Calculated properties

a-SiO2 (4.1 OH/nm²), reaction O-H* + SiH(NMe2)3 → O-SiH(NMe2)2* + HNMe2 (SiH(NMe2)3 = tris(dimethylamino)silane) at a full inhibitor layer of (dimethylamino)trimethylsilane (bound by SiMe3(NMe2) + H* → SiC3H9* + C2H7N; 2.8 per nm²), less one molecule per cell,, slab cell with a surface area of 1.45 nm² | rev-vdW-DF2//r²SCAN+rVV10 (remark: not checked against measurements; one patch of a glass that a learned potential made; the by-product is still bonded; the slab has a lower form) | reaction energy (from the separated reactants to an intermediate that still holds the by-product): 0.12 eV
Sn on Ga's site with added F near the interface of amorphous SiO2 on amorphous InGaZnO4 (model 2), 2.5 Å into the amorphous InGaZnO4 from interface 1 | HISS (remark: one site in one model; includes a wider rearrangement of the stack; its depth differs with its charge; not checked against measurements) | binding energy (positive if bound) relative to a free F atom (Fermi level at the VBM of amorphous InGaZnO4): 2.61 eV